{"formula": "1T-SiTe2", "sg": "P-3m1", "xc": "rVV10", "remark": "doubtful", "density of states within about 0.4 eV of the Fermi level [states/eV per atom]": 0.513}
{"formula": "Ni5InTe", "sg": "P4/mmm", "case": "neutral missing Ni atom (v(Ni)) (12-fold site), 28-site supercell", "xc": "r²SCAN+rVV10", "density of states within about 0.4 eV of the Fermi level [states/eV per atom]": 0.563}
{"formula": "Fe2Pt5Ni3", "sg": "C2/m", "xc": "DFT-r2SCAN", "density of states within about 0.4 eV of the Fermi level [states/eV per atom]": 0.728, "spin polarisation near the Fermi level [%]": -50.39, "largest spin moment on one atom [μB]": 3.335}
{"formula": "Y2Pd2Si", "sg": "C2/m", "xc": "DFT-r2SCAN", "density of states within about 0.4 eV of the Fermi level [states/eV per atom]": 0.588}